First-principles data

NbV5 (space group P-3m1), (10-10) surface, 3.7 Å film | r²SCAN | E_vac − EF: 4.18 eV
Ca3Al3Si2NbO14 (space group P321), Pb substituting for Al, 1 in 6 | HSE | substitutional energy: 7.46 eV
Fe2CoAl4 (space group I4/mmm), neutral Co-on-Al antisite, 28-atom cell | r²SCAN (remark: doubtful) | spin polarization near the Fermi level: -36.65 % | total spin moment ms of the cell: 11.05 μ_B | highest spin moment of any atom: 1.933 μ_B
Sr₂LaTe₃ (space group P-3m1), (10-10) facet, 11.9 Å thick | vdW-DF | DOS near EF (about ±0.2 eV): 0.517 states/eV per atom
W₂IrRh (space group I4/mmm), neutral iridium vacancy, relative to the pure elements, supercell of 32 atoms | r²SCAN | formation enthalpy: 4.12 eV
Rb₂AgCl₇ (space group C2/m), (100) facet, 10.0 Å thick | r²SCAN | ionization potential (IP): 6.34 eV
Ta₅Ti₃C₈ (space group C2/m) | GGA-PBEsol | DOS near EF (about ±0.4 eV): 0.305 states/eV per atom
TiSn₃S₈ (space group P-3m1), antimony replacing sulfur (site 3 of 4), 1 out of 24 | DSH (remark: doubtful) | computed max. energy gap near EF: 0.293 eV | computed highest occupied to lowest unoccupied eigenvalue gap: 0.000 eV | total spin moment ms of the cell: 0.000 μ_B | highest spin moment of any atom: 0.000 μ_B
Sc₅SeS₅ (space group C2/m), (100) facet, 16.4 Å thick | r²SCAN+SOC | E_vac − EF: 3.40 eV
Ge₄Sn₄Se₃STe₄ (space group Pm) | GGA-PBEsol | computed band-gap energy: 0.19 eV
Hf₂Ti₃N₄ (space group P-3m1), manganese replacing titanium (3-fold site), 1 out of 12 | r²SCAN (remark: doubtful) | total spin moment ms of the cell: 1.808 μ_B
orthorhombic Cu₂ZnGeS₄, chlorine replacing sulfur (site 1 of 3), 1 out of 16 | HSE (remark: doubtful) | computed max. energy gap near EF: 0.936 eV [measured: undoped Cu2ZnGeS4 (wurtz-stannite, Pmn21): band gap = 2.25 eV (direct)]